DFT results

With r²SCAN+SOC, we obtain for iridium on the lithium site in layered lithium niobite (12.5% Ir substitution) a net spin moment of the cell of 1.925 μB, a largest spin moment on one atom of 1.540 μB and a largest orbital moment on one atom, in size of 0.389 μB.
Calculations on phosphorus on the bismuth site in tetragonal InBi (indium bismuthide) (#129) (1 of 16 replaced) with DFT-r2SCAN (remark: doubtful: it relaxed to a cell whose proportions differ from the given one's by over 8%) yield a substitution energy of 0.34 eV.
Calculations on lutetium on the lanthanum site (site 1 of 2) in monoclinic La2TaNbO8 (#3) (1 of 4 replaced) with MACE-MPA-0 (machine-learned potential) yield a substitution energy of 0.21 eV.
Calculations on strontium on the potassium site in monoclinic KNaNb2O6 (potassium sodium niobate) (#6) (1 of 4 replaced) with optB88-vdW (remark: doubtful: it includes the strain energy of another functional's geometry) yield a substitution energy of -2.40 eV.
Calculations on germanium on the indium site in monoclinic In2HfSiO7 (#8) (1 of 6 replaced) with DFT-PBEsol yield a substitution energy of 1.50 eV.
With PBEsol+DMFT, we obtain for rhombohedral Sc4Pd2Al (0001) (#166) (7.3 Å thick layer) a largest lasting moment of a d shell in the paramagnet of 0.000 μB, a largest instantaneous moment of a d shell of 0.778 μB and a mass enhancement of the quasiparticles of 1.002.
With DFT-r2SCAN, we obtain for silver on the zirconium site in rock-salt zirconium carbide (#225) (1 of 16 replaced) a lattice constant a of 4.712 Å, a mean distance from the doped site to its 6 nearest neighbours of 2.442 Å and a change in volume per atom of 0.006 %.
Calculations on a (101)-oriented surface of tetragonal CuSO4 (copper sulfate) (#112) (3.9 Å thick layer) with DFT-r2SCAN yield a largest spin moment on one atom of 0.636 μB.
With DFT-PBEsol, we obtain for tetragonal SrZnAsF (100) (#129) (4.1 Å thick layer) a surface energy of 0.67 J/m2.
With SevenNet-0 (machine-learned potential), we obtain for tetragonal GdPtSi (110) (#109) (5.8 Å thick layer) a surface energy of 1.08 J/m2.
Calculations on tetragonal CsFeF4 (#129) with DFT-PBEsol (remark: not the ground state) yield a largest spin moment on one atom of 4.175 μB.
Calculations on the (010) surface of BaCF (C2/m) (6.5 Å film) with HISS yield an electron affinity of 0.72 eV.
With DFT-PBEsol, we obtain for Sc2PdSi2 (P4/mbm) an energy of formation of -1.00 eV/atom.
With DFT-r2SCAN, we obtain for a neutral Pt vacancy (site 5 of 5) in Pt5SSe8Te (P3m1) (45-atom cell, from the pure elements) (remark: doubtful: it includes the strain energy of another functional's geometry) a defect formation energy of 2.54 eV.
With r²SCAN+SOC, we obtain for the (100) surface of TaGa2Al (I4/mmm) (15.2 Å film) a density of states within about 0.2 eV of the Fermi level of 0.335 states/eV per atom.
Calculations on orthorhombic Ge5Si9C2 (#25) with DFT-PBEsol yield a density of states within about 0.4 eV of the Fermi level of 0.063 states/eV per atom.